Simulation summary

monoclinic HfO2, defect pair of yttrium replacing hafnium and silicon replacing hafnium (Y_Hf–Si_Hf), charge 0, spin 1/2, about C1 symmetry, nucleus: O with 3 Hf at 2.12 to 2.16 Å and 1 O at 2.13 Å, with the most spin by DD-PBE0 on HSE06 geometries (remark: a lower, rearranged state exists) => ¹⁷O Fermi contact term -72.6 MHz, anisotropic ¹⁷O hyperfine coupling constant b (A∥ = a + 2b) -81.5 MHz, ¹⁷O quadrupolar coupling constant C_Q -7.02 MHz, Voronoi atomic spin population ρ 0.496 electrons
θ-Al2O3 (C2/m), Hf on Al's site next to N on O's site, charge -1, spin 1/2, on the Al site with 6 O at a mean 1.93 Å and the O site with 4 Al at a mean 1.93 Å, about Cs symmetry, nucleus: O with 3 Al at 1.77 to 1.86 Å, 3.4 Å from the atom with the most spin by PBEsol on HSE06 geometries => ¹⁷O Fermi contact term -41.0 MHz, anisotropic ¹⁷O hyperfine coupling constant b (A∥ = a + 2b) -3.25 MHz, ¹⁷O quadrupolar coupling constant C_Q 2.74 MHz, Voronoi atomic spin population ρ 0.050 electrons